DFT results

- alpha-Al2O3, Fe interstitial defect, charge 0, spin 1, about S6 symmetry, nucleus: O with 4 Al at 1.85 to 2.05 Å and 1 Fe at 2.13 Å, 2.13 Å from the atom with the most spin, mean of 6 alike: HSE06 (remark: the sign means little, as η is near 1) ¹⁷O CQ 1.39 MHz, asymmetry parameter of the electric-field-gradient (EFG) tensor 0.91
- unimolecular decomposition of the isolated ZrCl2(OH)2 cation to ZrCl2(OH) + OH⁺: ωB97M-V//ωB97X-D3(BJ) (remark: not checked against measurements) dissociation energy D_0 7.83 eV
- amorphous InGaZnO4 of low density (4.75 g/cm³), In atom (bonded to 6 O; 3.55 Å from the defect) at an O vacancy holding two H (charge 0; as two H on metals; the missing O was bonded to 1 In, 1 Ga and 1 Zn; nearest metals Ga at 2.0 Å, Zn at 2.2 Å, In at 2.2 Å, Ga at 3.0 Å and Zn at 3.7 Å): LAK on r²SCAN geometries (remark: such values missed their lab check, which had only other elements; a learned potential made the glass) ¹¹⁵In C_Q -186 MHz
- gas-phase reaction [Ge(NH2)2]2 → 2 Ge(NH2)2: r²SCAN-D4//PBE0-D3(BJ) (remark: not checked against measurements) enthalpy change of dissociation at 298 K 79.9 kJ mol⁻¹
- elementary step CH3C(CH2)OH* + * → CH3C(CH)OH* + H* on Ru(10-11): harmonic transition-state theory on optB88-vdW//rev-vdW-DF2 (remark: the same calculation in rev-vdW-DF2 missed its lab check on barriers) log10(k1/s⁻¹), forward step, T = 200 °C 10.2, log10(k1/s⁻¹), forward step, T = 300 °C 10.8, log10(k1/s⁻¹), forward step, T = 400 °C 11.1, log10 of the backward rate constant in site⁻¹ s⁻¹ at 300 °C and unit coverages 6.5, log10 of the reactive sticking coefficient at 300 °C 0.0
- InAs (indium arsenide), B at the In position, neutral, 1e20 defects/cm³: PBEsol (partly with r²SCAN force constants) + T-matrix and Boltzmann transport (remark: the same calculation in r2SCAN missed its lab check; the host's gap nearly or wholly closes in this functional) defect contribution to the mean phonon scattering rate at 0.5 THz 0.16 ns⁻¹, defect contribution to the mean phonon scattering rate at 1 THz 5.5 ns⁻¹, defect contribution to the mean phonon scattering rate at 1.5 THz 54 ns⁻¹, defect contribution to the mean phonon scattering rate at 2 THz 62 ns⁻¹
- gas-phase dissociative electron attachment e⁻ + ZnCl(OEt) → ZnCl + OEt⁻: B2GP-PLYP-D3(BJ)//ωB97X-D3(BJ) (remark: not checked against measurements) thermochemical onset at 0 K 1.92 eV
- Al(CH3)Br adsorbed on W(110): rev-vdW-DF2 (remark: this method missed its lab check; a bond is so stretched that an adsorbate may be little more than its pieces; some starts fell apart, so it may be short-lived) formation energy referenced to solid Al and gas-phase HBr, CH4 and H2 -2.66 eV